{"compound": "LaZrSi", "space_group": "P4/nmm", "method": "TM", "theoretical band gap Eg [eV]": 0.00}
{"compound": "SnPtO4 (100) surface", "space_group": "Cmmm, No. 65", "system": "9.8 Å slab", "method": "HSEsol", "theoretical band gap Eg [eV]": 0.46}
{"compound": "NaO2Br (010) surface", "space_group": "P21/c, No. 14", "system": "11.3 Å slab", "method": "HISS", "theoretical band gap Eg [eV]": 4.52}
{"compound": "InSbS2Se", "space_group": "P21/m, No. 11", "system": "free-standing 2D crystal, number of layers: 2", "method": "HSEsol", "theoretical band gap Eg [eV]": 2.04}
{"compound": "ZrPdSb", "space_group": "Pnma", "system": "(001) surface, 4.0 Å film", "method": "mBEEF", "theoretical band gap Eg [eV]": 0.00}
{"compound": "ordered Hg0.2Zn0.8S0.2Te0.8", "space_group": "F222, No. 22", "method": "HSE06", "theoretical band gap Eg [eV]": 1.45}
{"compound": "SrSnS2 (100) surface", "space_group": "Pmn21, No. 31", "system": "4.1 Å slab", "method": "r²SCAN", "theoretical band gap Eg [eV]": 2.25}
{"compound": "CaYPt2 (110) surface", "space_group": "P4/mmm, No. 123", "system": "12.2 Å slab", "method": "vdW-DF-C09", "theoretical band gap Eg [eV]": 0.00}
{"compound": "Cr2AgS4 (001) surface", "space_group": "C2/m, No. 12", "system": "15.8 Å slab", "method": "r²SCAN", "theoretical band gap Eg [eV]": 0.00}
{"compound": "InNiO3", "space_group": "R3c", "system": "(11-20) surface, 7.8 Å film", "method": "HSE06", "theoretical band gap Eg [eV]": 1.15}
{"compound": "SrRh2Ga2", "space_group": "Fddd, No. 70", "method": "GAM", "remark": "doubtful: it relaxed to a cell whose proportions differ from the given one's by over 8%", "theoretical band gap Eg [eV]": 0.00}
{"compound": "YRh2GaSi", "space_group": "P4/nmm, No. 129", "method": "HSE06", "theoretical band gap Eg [eV]": 0.00}
{"compound": "PtTe5", "system": "(100) surface slab, thickness of about 10 Å, with substitution of the outermost Te by S", "method": "r²SCAN", "theoretical band gap Eg [eV]": 0.00}
{"compound": "TaCo2In (110) surface", "space_group": "Fm-3m, No. 225", "system": "4.3 Å slab", "method": "r²SCAN", "theoretical band gap Eg [eV]": 0.00}
{"compound": "Mg2Ag2In", "system": "(100) surface slab, around 8 Å in thickness, indices relative to the ordered structure's axes, outermost Ag exchanged for Cu", "method": "HISS", "theoretical band gap Eg [eV]": 0.00}
{"compound": "KNaNbOF5", "space_group": "P4/nmm, No. 129", "method": "HSE06", "theoretical band gap Eg [eV]": 6.47}
{"compound": "WTiSiGe3 (100) surface", "space_group": "C2, No. 5", "system": "8.4 Å slab", "method": "PBEsol", "theoretical band gap Eg [eV]": 0.00}
{"compound": "WMo2Ru5", "space_group": "Fmm2, No. 42", "method": "SG4", "theoretical band gap Eg [eV]": 0.00}
{"compound": "Hf5Mn4Ru (110) surface", "space_group": "P4/mmm, No. 123", "system": "8.9 Å slab", "method": "HSE06", "theoretical band gap Eg [eV]": 0.00}
{"compound": "Pb2CdSnTe4", "space_group": "P4/mmm, No. 123", "method": "LDA", "theoretical band gap Eg [eV]": 0.00}
{"compound": "Ti3Ir2NiIn2Al", "system": "(010) film, about 13 Å thick (on the ordered crystal's own axes), with Pb for the outermost In", "method": "HSE06", "theoretical band gap Eg [eV]": 0.00}
{"compound": "YbZnSn", "system": "(11-20) surface slab, thickness of about 9 Å, with substitution of the outermost Sn by In", "method": "HSE06", "theoretical band gap Eg [eV]": 0.00}
{"compound": "Sc4C2SSe", "space_group": "P-6m2", "system": "(11-20) surface, 3.4 Å film", "method": "HISS+SOC", "theoretical band gap Eg [eV]": 2.50}
{"compound": "Mn2Pd6Ag", "space_group": "C2/m, No. 12", "method": "PBEsol", "remark": "not the ground state", "theoretical band gap Eg [eV]": 0.00}